GW (G0W0@r2SCAN) run on Si7Ge2Sn5 (space group R3m), at 4 GPa finished: theoretical bandgap = 0.6 eV
LDA run on triclinic C18H12Br4 (space group No. 2) finished: theoretical bandgap = 1.3 eV
r2SCAN+D3(BJ) run on triclinic C4H12I4N2 (space group No. 2), at 3 GPa finished: theoretical bandgap = 1.9 eV
HSEsol run on hexagonal Ni-Au compound Ni3Au (space group No. 194), on the lattice of Ni3In finished: theoretical bandgap = 0.0 eV